Computed values

transition-state theory on r²SCAN+rVV10 gives the reaction [C5H6O2]H* + Hf(MeCp)2Me(OMe) → [C5H6O2]Hf(MeCp)2(OMe)* + CH4 (Hf(MeCp)2Me(OMe) = methoxo(methyl)bis(methylcyclopentadienyl)hafnium) at a full inhibitor layer of acetylacetone (enol) (bound by Hacac → C5H7O2* + ½ H2; 2.5 per nm²) on bare Ru(0001) (1.57 nm² cell, gas at 10 Pa) (remark: not checked against measurements; with estimated vibrations) an activation energy for reaction out of the adsorbed state from the Arrhenius equation at 250 °C of 1.18 eV, a log₁₀ of the Arrhenius prefactor for the surface reaction starting from the adsorbed state, in s⁻¹, at 250 °C of 10.5, a decadic logarithm of the rate coefficient in s⁻¹ for reaction out of the adsorbed state at 250 °C of -0.9, a lg(k_rev/s⁻¹), T = 250 °C of -4.7, an Arrhenius-form activation energy for release of the gaseous product from the surface at 250 °C of 0.30 eV and a log10 A (s⁻¹) for desorption of the gaseous product at 250 °C of 15.3.

transition-state theory on HSE06-D3(BJ)//r²SCAN+rVV10 gives the reaction O-H* + Ru(EtCp)2 → O-Ru(EtCp)* + EtCpH (Ru(EtCp)2 = bis(ethylcyclopentadienyl)ruthenium) at a full inhibitor layer of trimethoxy(propyl)silane (bound by Si(nPr)(OMe)3 + H* → SiC5H13O2* + CH4O; 2.3 per nm²), less one molecule per cell, on hydroxylated monoclinic ZrO2(-111), with 4.5 bridging OH per nm² (1.33 nm² cell, gas at 10 Pa) (remark: not checked against measurements; with estimated vibrations) an activation energy for reaction out of the adsorbed state from the Arrhenius equation at 250 °C of 3.05 eV, a decadic logarithm of the rate coefficient in s⁻¹ for reaction out of the adsorbed state at 250 °C of -16.9, a lg(k_rev/s⁻¹), T = 250 °C of 9.2 and a log10 of the reactive sticking probability at 250 °C of -23.0.

transition-state theory on rev-vdW-DF2//r²SCAN+rVV10 gives the reaction N-H* + Hf(OiPr)4 → N-Hf(OiPr)3* + iPrOH (Hf(OiPr)4 = tetraisopropoxohafnium) at a full inhibitor layer of acetic acid (bound by AcOH + NH2* → C2H3O2* + NH3; 4.3 per nm²) on amorphous Si3N4 film surface with NH2 and NH site densities of 4.3 and 4.3 nm⁻², respectively (at a gas pressure of 10 Pa, in a 1.16 nm² simulation cell) (remark: not checked against measurements; crowded by its periodic images; its edge-sharing tetrahedra may be unusually reactive; one patch of a glass that a learned potential made; the slab has a lower form; with estimated vibrations) an activation energy for reaction out of the adsorbed state from the Arrhenius equation at 250 °C of 1.72 eV and a decadic logarithm of the rate coefficient in s⁻¹ for reaction out of the adsorbed state at 250 °C of -3.5.

transition-state theory on rev-vdW-DF2//r²SCAN+rVV10 gives the reaction CoCp2 → C10H9Co* + H* (by C-H scission; CoCp2 = bis(cyclopentadienyl)cobalt) on bare W(110) (1.13 nm² cell, gas at 10 Pa) (remark: this method missed its lab check on sticking probabilities; the adsorbed molecule has a nearly broken bond) an activation energy for reaction out of the adsorbed state from the Arrhenius equation at 250 °C of 0.42 eV and a decadic logarithm of the rate coefficient in s⁻¹ for reaction out of the adsorbed state at 250 °C of 9.4.

transition-state theory on rev-vdW-DF2//r²SCAN+rVV10 gives the reaction RuO4 → RuO3* + O* at a full inhibitor layer of pyridine (bound by pyridine → C5H4N* + ½ H2; 4.7 per nm²), less one molecule per cell, on Cu(111) (clean surface) (at a gas pressure of 10 Pa, in a 1.48 nm² simulation cell) (remark: not checked against measurements; with estimated vibrations) an activation energy for reaction out of the adsorbed state from the Arrhenius equation at 250 °C of 0.52 eV, a decadic logarithm of the rate coefficient in s⁻¹ for reaction out of the adsorbed state at 250 °C of 8.2, a lg(k_rev/s⁻¹), T = 250 °C of 11.1 and a log10 of the site-normalised forward rate (s⁻¹) at 250 °C, reverse step neglected of 4.3.

transition-state theory on r²SCAN+rVV10 gives the reaction Si-H* + RuCpEt(CO)2 → Si-RuEt(CO)2* + CpH (RuCpEt(CO)2 = dicarbonyl(cyclopentadienyl)(ethyl)ruthenium) on Si(100)-(2×1):H with one H per dimer atom (at a gas pressure of 10 Pa, in a 1.18 nm² simulation cell) (remark: this method missed its lab check on sticking probabilities) an activation energy for reaction out of the adsorbed state from the Arrhenius equation at 250 °C of 1.79 eV, a log₁₀ of the Arrhenius prefactor for the surface reaction starting from the adsorbed state, in s⁻¹, at 250 °C of 13.3, a decadic logarithm of the rate coefficient in s⁻¹ for reaction out of the adsorbed state at 250 °C of -4.0, a lg(k_rev/s⁻¹), T = 250 °C of 6.9 and a log10 of the reactive sticking probability at 250 °C of -17.6.

transition-state theory on rev-vdW-DF2//r²SCAN+rVV10 predicts that the reaction O-H* + EtI → O-C2H5* + HI (EtI = iodoethane) on amorphous HfO2 surface with an OH density of 6.7 nm⁻² (at a gas pressure of 10 Pa, in a 1.19 nm² simulation cell) (remark: this method missed its lab check on sticking probabilities; one patch of a glass that a learned potential made; the saddle may be that of another motion) has an activation energy for reaction out of the adsorbed state from the Arrhenius equation at 250 °C of 1.11 eV, a decadic logarithm of the rate coefficient in s⁻¹ for reaction out of the adsorbed state at 250 °C of 1.3, a lg(k_rev/s⁻¹), T = 250 °C of 6.3 and a log10 of the reactive sticking probability at 250 °C of -9.1.

transition-state theory on ωB97M-V//r²SCAN+rVV10 predicts that the reaction O-[C3H9Si]* + WF6 → O-WF5* + [C3H9Si]F at a full inhibitor layer of (dimethylamino)trimethylsilane (bound by SiMe3(NMe2) + H* → SiC3H9* + C2H7N; 2.8 per nm²) on amorphous SiO2 with 4.1 OH per nm² (1.45 nm² cell, gas at 10 Pa) (remark: not checked against measurements; one patch of a glass that a learned potential made; the slab has a lower form; with estimated vibrations) has an activation energy for reaction out of the adsorbed state from the Arrhenius equation at 400 °C of 1.38 eV, a decadic logarithm of the rate coefficient in s⁻¹ for reaction out of the adsorbed state at 400 °C of 0.3, a lg(k_rev/s⁻¹), T = 400 °C of 1.4 and a log10 of the reactive sticking probability at 400 °C of -13.8.

transition-state theory on HSE06-D3(BJ)//r²SCAN+rVV10 gives the reaction MoO2Cl2 → MoO2Cl* + Cl* at a full inhibitor layer of (dimethylamino)trimethylsilane (bound by SiMe3(NMe2) → SiC4H12N* + CH3*; 0.9 per nm²) on adsorbate-free amorphous Al2O3 (at a gas pressure of 10 Pa, in a 1.11 nm² simulation cell) (remark: not checked against measurements; one patch of a glass that a learned potential made; with estimated vibrations) an activation energy for reaction out of the adsorbed state from the Arrhenius equation at 400 °C of 1.32 eV, a decadic logarithm of the rate coefficient in s⁻¹ for reaction out of the adsorbed state at 400 °C of 3.3, a lg(k_rev/s⁻¹), T = 400 °C of 6.2 and a log10 of the site-normalised forward rate (s⁻¹) at 400 °C, reverse step neglected of 0.1.

transition-state theory on optB88-vdW//r²SCAN+rVV10 predicts that the reaction Mo(NMe2)4 → C8H23MoN4* + H* (by C-H scission; Mo(NMe2)4 = tetrakis(dimethylamido)molybdenum) at a full inhibitor layer of (dimethylamino)trimethylsilane (bound by SiMe3(NMe2) → SiC5H14N* + ½ H2; 2.0 per nm²) on Mo(110) (clean surface) (at a gas pressure of 10 Pa, in a 1.54 nm² simulation cell) (remark: not checked against measurements; with estimated vibrations) has an activation energy for reaction out of the adsorbed state from the Arrhenius equation at 250 °C of 1.31 eV, a decadic logarithm of the rate coefficient in s⁻¹ for reaction out of the adsorbed state at 250 °C of -3.2, a lg(k_rev/s⁻¹), T = 250 °C of 8.2 and a log10 of the reactive sticking probability at 250 °C of -15.1.

transition-state theory on ωB97M-V//r²SCAN+rVV10 gives the reaction PH3 → PH2* + H* on Ge(100)-(2×1):H with one H per dimer atom (at a gas pressure of 10 Pa, in a 1.28 nm² simulation cell) (remark: r2SCAN+rVV10 missed its lab check on sticking probabilities) an activation energy for reaction out of the adsorbed state from the Arrhenius equation at 250 °C of 1.66 eV, a decadic logarithm of the rate coefficient in s⁻¹ for reaction out of the adsorbed state at 250 °C of -4.4, a lg(k_rev/s⁻¹), T = 250 °C of -2.3 and a log10 of the site-normalised forward rate (s⁻¹) at 250 °C, reverse step neglected of -12.2.